Simulation summary

compound & space group & method & result \\
\hline
Ca$_{3}$Hf$_{2}$ZrN$_{6}$ & C2/m, #12 & r2SCAN & one-dimensional rms displacement of Ca atoms at 0 K 0.043 Å; one-dimensional rms displacement of Hf atoms at 0 K 0.028 Å; one-dimensional rms displacement of Zr atoms at 0 K 0.033 Å; one-dimensional rms displacement of N atoms at 0 K 0.053 Å \\
Na$_{2}$ZnPt$_{2}$O$_{6}$ & C2/m, #12 & r2SCAN & one-dimensional rms displacement of Na atoms at 0 K 0.064 Å; one-dimensional rms displacement of Zn atoms at 0 K 0.042 Å; one-dimensional rms displacement of Pt atoms at 0 K 0.026 Å; one-dimensional rms displacement of O atoms at 0 K 0.052 Å \\
Sc$_{3}$MgRu$_{2}$ & P4/mmm, #123 & r2SCAN & one-dimensional rms displacement of Sc atoms at 0 K 0.046 Å; one-dimensional rms displacement of Mg atoms at 0 K 0.062 Å; one-dimensional rms displacement of Ru atoms at 0 K 0.036 Å \\
Ba$_{2}$CoF$_{6}$ & P$\bar{1}$, #2 & r²SCAN+U & one-dimensional rms displacement of Ba atoms at 0 K 0.038 Å; one-dimensional rms displacement of Co atoms at 0 K 0.042 Å; one-dimensional rms displacement of F atoms at 0 K 0.069 Å \\
Ga$_{4}$Sb$_{3}$As & I$\bar{4}$2m, #121 & r²SCAN+rVV10 & one-dimensional rms displacement of Ga atoms at 0 K 0.045 Å; one-dimensional rms displacement of Sb atoms at 0 K 0.038 Å; one-dimensional rms displacement of As atoms at 0 K 0.041 Å \\
manganese silicon nitride & Pna2$_{1}$, #33 & r2SCAN & one-dimensional rms displacement of Mn atoms at 0 K 0.042 Å; one-dimensional rms displacement of Si atoms at 0 K 0.039 Å; one-dimensional rms displacement of N atoms at 0 K 0.050 Å \\
CdZnS2 & P-4m2 & r2SCAN & one-dimensional rms displacement of Cd atoms at 0 K 0.045 Å; one-dimensional rms displacement of Zn atoms at 0 K 0.049 Å; one-dimensional rms displacement of S atoms at 0 K 0.051 Å \\
perovskite Mn$_{2}$CrSbO$_{6}$ & - & r²SCAN+U & one-dimensional rms displacement of Mn atoms at 0 K 0.045 Å; one-dimensional rms displacement of Cr atoms at 0 K 0.036 Å; one-dimensional rms displacement of Sb atoms at 0 K 0.028 Å; one-dimensional rms displacement of O atoms at 0 K 0.056 Å \\
Zr$_{6}$Pt$_{7}$Al$_{16}$ & Fm$\bar{3}$m, #225 & r2SCAN & one-dimensional rms displacement of Zr atoms at 0 K 0.037 Å; one-dimensional rms displacement of Pt atoms at 0 K 0.030 Å; one-dimensional rms displacement of Al atoms at 0 K 0.049 Å \\
Ti3W & Fm-3m & r2SCAN & one-dimensional rms displacement of Ti atoms at 0 K 0.051 Å; one-dimensional rms displacement of W atoms at 0 K 0.036 Å \\
o'-phosphoric anhydride & - & r²SCAN+rVV10 & one-dimensional rms displacement of P atoms at 0 K 0.041 Å; one-dimensional rms displacement of O atoms at 0 K 0.058 Å \\
TiFe$_{4}$Si$_{3}$ & P4/mmm, #123 & r2SCAN & one-dimensional rms displacement of Ti atoms at 0 K 0.035 Å; one-dimensional rms displacement of Fe atoms at 0 K 0.034 Å; one-dimensional rms displacement of Si atoms at 0 K 0.043 Å \\
MoIr3 & P63/mmc & r2SCAN & one-dimensional rms displacement of Mo atoms at 0 K 0.030 Å; one-dimensional rms displacement of Ir atoms at 0 K 0.025 Å \\
antiperovskite Mg$_{3}$SbN & - & r2SCAN & one-dimensional rms displacement of Mg atoms at 0 K 0.057 Å; one-dimensional rms displacement of Sb atoms at 0 K 0.036 Å; one-dimensional rms displacement of N atoms at 0 K 0.056 Å \\
C14 Cu$_{2}$Cd & - & r2SCAN & one-dimensional rms displacement of Cu atoms at 0 K 0.046 Å; one-dimensional rms displacement of Cd atoms at 0 K 0.041 Å \\
Y5Ru2O12 & C2/m & r2SCAN & one-dimensional rms displacement of Y atoms at 0 K 0.034 Å; one-dimensional rms displacement of Ru atoms at 0 K 0.030 Å; one-dimensional rms displacement of O atoms at 0 K 0.054 Å \\
C$_{4}$H$_{8}$MnN$_{2}$O$_{6}$ & C2/c, #15 & r²SCAN+U+rVV10 & one-dimensional rms displacement of N atoms at 0 K 0.084 Å; one-dimensional rms displacement of H atoms at 0 K 0.151 Å; one-dimensional rms displacement of Mn atoms at 0 K 0.050 Å; one-dimensional rms displacement of C atoms at 0 K 0.073 Å; one-dimensional rms displacement of O atoms at 0 K 0.076 Å \\
HfTi$_{2}$S$_{6}$ & P$\bar{3}$1m, #162 & r²SCAN+rVV10 & one-dimensional rms displacement of Hf atoms at 0 K 0.036 Å; one-dimensional rms displacement of Ti atoms at 0 K 0.051 Å; one-dimensional rms displacement of S atoms at 0 K 0.049 Å \\
caesium chlorate & R3m, #160 & r2SCAN & one-dimensional rms displacement of Cs atoms at 0 K 0.050 Å; one-dimensional rms displacement of Cl atoms at 0 K 0.056 Å; one-dimensional rms displacement of O atoms at 0 K 0.080 Å \\
Mg$_{4}$SnSi & R$\bar{3}$m, #166 & r2SCAN & one-dimensional rms displacement of Mg atoms at 0 K 0.061 Å; one-dimensional rms displacement of Sn atoms at 0 K 0.039 Å; one-dimensional rms displacement of Si atoms at 0 K 0.055 Å \\
orthorhombic calcium metagermanate perovskite & - & r2SCAN & one-dimensional rms displacement of Ca atoms at 0 K 0.046 Å; one-dimensional rms displacement of Ge atoms at 0 K 0.032 Å; one-dimensional rms displacement of O atoms at 0 K 0.054 Å \\
brownmillerite dicalcium ferrite & - & r²SCAN+U & one-dimensional rms displacement of Ca atoms at 0 K 0.049 Å; one-dimensional rms displacement of Fe atoms at 0 K 0.040 Å; one-dimensional rms displacement of O atoms at 0 K 0.058 Å \\
Bi$_{2}$ZnO$_{6}$ & P$\bar{3}$1m, #162 & r2SCAN & one-dimensional rms displacement of Bi atoms at 0 K 0.029 Å; one-dimensional rms displacement of Zn atoms at 0 K 0.048 Å; one-dimensional rms displacement of O atoms at 0 K 0.056 Å \\
Rb$_{2}$FeF$_{5}$ & Pnma, #62 & r²SCAN+U & one-dimensional rms displacement of Rb atoms at 0 K 0.051 Å; one-dimensional rms displacement of Fe atoms at 0 K 0.042 Å; one-dimensional rms displacement of F atoms at 0 K 0.070 Å \\